First-principles data

Formula, Symmetry, Method, Maximum long-time d-shell magnetic moment in the paramagnetic phase [μ_B], max. instantaneous d moment [μ_B]
FeNb2Ga2, P4/mbm, PBEsol+DMFT, 2.059, 2.450